Calculations on the reaction Rh(CH2CHCHCH2)(Cp)* → Rh(CH2CHCCH2)(Cp)* + H* on Rh(111) precovered with 12.7 H per nm² (surface cell area 1.57 nm²) with optB88-vdW//rev-vdW-DF2 (remark: the same calculation in rev-vdW-DF2 missed its lab check on clean surfaces' barriers; an adsorbate's ring lies on the surface, and has nearly left its metal; an adsorbed state may be short-lived; the barrier may be too high, as the path starts above the reactants' lowest state) yield a forward activation barrier from the adsorbed reactant of 1.70 eV.

With rev-vdW-DF2, we obtain for the reaction SiHCl3* → SiHCl2* + Cl* on Si-terminated tetragonal MoSi2(112) precovered with 16.9 Si per nm² (1.24 nm² cell) (remark: this method missed its lab check on clean surfaces' barriers; the surface itself rearranges; the layer rearranges into a lower form than its reference; the layer has a lower arrangement that the search missed; counts from the reactant's rearranged layer; the top may be too high, as its layer is in a higher form than the reactant's) a forward activation barrier from the adsorbed reactant of 0.58 eV.

Calculations on the reaction Hf(cyclo[CCHCHCHCH])Cp(NH)* → Hf(cyclo[CCHCHCHCH])(Cp)* + NH* on Hf/N-terminated HfN(100) with r2SCAN+rVV10//rev-vdW-DF2 (remark: the same calculation in rev-vdW-DF2 missed its lab check) yield a forward activation barrier from the adsorbed reactant of 2.27 eV.

Calculations on the reaction AlH3(N(CH3)3)* → AlH2(N(CH3)3)* + H* on Ir(111) precovered with 2.5 Me-amd per nm² (1.61 nm² cell, Me-amd: N,N'-dimethylacetamidinate) with r2SCAN+rVV10//rev-vdW-DF2 (remark: the same calculation in rev-vdW-DF2 missed its lab check on clean surfaces' barriers; it may split as it lands) yield a forward activation barrier from the adsorbed reactant of 0.29 eV.